Simulation summary

Within r2SCAN, antipolar Pbca-HfO<sub>2</sub> with 1.56% O-site vacancies that are not charge-compensated (clamping: polar-phase (001) plane at +2% biaxial strain, orientation: lowest in energy for this phase, cell: Hf<sub>32</sub>O<sub>63</sub>) (remark: not checked against measurements) is found to have a pseudocubic lattice parameter, shortest axis of 4.928 Å, an intermediate axis length of the pseudocubic unit cell of 5.130 Å and a longest pseudocubic lattice constant of 5.349 Å. Within r2SCAN, tetragonal P42/nmc ZrO<sub>2</sub> with Gd and Nb substituting 12.5% and 12.5% of the cations, respectively (relaxed lattice parameters and positions (zero stress), one Zr<sub>24</sub>Gd<sub>4</sub>Nb<sub>4</sub>O<sub>64</sub> SQS, no configurational averaging) (remark: not checked against measurements; 4f levels left out) is found to have a computed energy band gap (counting any defect levels) of 3.8 eV. Within r²SCAN+rVV10, EtI adsorbed on TiN(111), with a full layer of NH in the places of the next N (molecularly adsorbed at 1.08 per nm²) (remark: not checked against measurements; an idealized termination) is found to have a binding energy to the surface (negative if bound) of -0.44 eV. Within ωB97M-V//r²SCAN+rVV10, the reaction SiH2(g) + Cl* → SiH2Cl* (insertion in a surface bond) at a surface Ge atom next to Ge on Cl-covered Si(001)-2×1 (2.36 nm² cell) (remark: not checked against measurements; a structure isn't fully relaxed) is found to have a precursor-state adsorption energy before reaction (negative = bound) of -1.64 eV and an E(product) − E(separated reactants) of -3.09 eV. Within rev-vdW-DF2, the reaction SiCl2N(CH3)2* → SiClN(CH3)2* + Cl* on Si-terminated ZrSi2(021) (axes c < a < b) (remark: this method missed its lab check; the barrier may be too low, as DFT didn't follow the whole path) is found to have an activation barrier relative to the adsorbed reactant of 0.23 eV. The W vacancy at the (112) coherent twin boundary in cubic wolfram (Im-3m) was studied in r2SCAN, where its relaxation volume at a bulk-like site far from the fault plane equals -5.6 Å^3. Within r2SCAN, an O atom (neighbours Ga at 1.88 Å (which has 4 O), Zn at 2.02 Å (4 O), Zn at 2.04 Å (4 O), In at 2.23 Å (3 O); 4.66 Å from the defect) at an O vacancy holding one H (charge 0; as H on metal; the missing O was bonded to 3 In and 1 Ga; nearest metals Ga at 1.9 Å, In at 2.6 Å, In at 2.6 Å, In at 3.2 Å and Ga at 3.2 Å) in low-density amorphous structure of InGaZnO<sub>4</sub> at 5.53 grams per cubic centimetre (remark: not checked against measurements; a learned potential made the glass; this form is never the stable one in HSE06) is found to have an isotropic ¹⁷O hyperfine constant a<sub>iso</sub> of -49.9 MHz, a smallest-magnitude principal value of the ¹⁷O hyperfine tensor of -36.2 MHz, a principal ¹⁷O HFCC (middle in magnitude) of -36.4 MHz and a principal ¹⁷O HFCC (largest in magnitude) of -77.0 MHz. Within PBEsol, a step running parallel to [010] on Al-terminated (100) terraces of cubic nickel monoaluminide (Pm-3m) (unreconstructed, one layer high, from the vicinal (201) surface with terraces 5.7 Å wide, second lowest-energy edge termination in PBEsol at midway chemical potentials, whose least coordinated atom is Al with 6 neighbours, with 0.5 more Al atoms per period than the crystal and its terraces would have, for the Ni atom with 13 neighbours within 2.98 Å) is found to have a displacement u<sub>⊥</sub> from the bulk lattice site (normal to the vicinal plane, positive outwards) of -0.02 Å, an average bond length change relative to bulk of -0.1 % and a mean energy of the filled d states (E<sub>F</sub> set to zero) of -2.33 eV. Within PBE0-D3(BJ)//ωB97X-D3(BJ), dissociative ionization of gaseous RuO<sub>2</sub>Cl<sub>2</sub> into RuO<sub>2</sub>Cl + Cl⁺ + 2 e⁻ by electron impact (remark: not checked against measurements) is found to have a thermochemical threshold E<sub>th</sub>(0 K) of 15.34 eV. An inhibitor layer of diethyl sulfide (bound by Et2S → C4H9S* + ½ H2) on bare Cu(111) surface (1.48 nm² slab cell, inhibitor loading 0.7 molecules/nm²) was studied in r²SCAN+rVV10, where its average carbon–copper distance for the bonds that attach the adsorbate to the surface equals 2.02 Å, its average sulfur–copper distance for the bonds that attach the adsorbate to the surface equals 2.42 Å, its average total Bader charge of the largest chemisorbed fragment of a molecule equals -0.27 e and its dipole moment change per cell with respect to the uninhibited surface (positive end outward = positive) equals 0.70 e Å. A C atom (in C5H13O2Si; bonded to 3 H and C) of reacted Si(nPr)(OMe)3 (split into C5H13O2Si (on Mo) and CH3O (on Mo)) on bare Mo(110) (coverage 0.65 per nm²) was studied in r²SCAN ΔSCF on r²SCAN+rVV10 geometries (remark: its lab check passed, but had no case like this; other products may be lower), where its C 1s binding energy (referenced to the Fermi level, calibrated to one measured line) equals 284.89 eV. Within r²SCAN+rVV10, tricarbonyl(trimethylenemethane)ruthenium adsorbed on a full inhibitor layer of 3-hexyne (bound by hexyne → C6H9* + H*; 2.6 per nm²), less one molecule per cell, on clean C54-TiSi<sub>2</sub>(001) (lateral cell area: 1.57 nm²) (remark: not checked against measurements; the slab has a lower form) is found to have a non-dissociative adsorption energy (negative if bound) of -1.05 eV.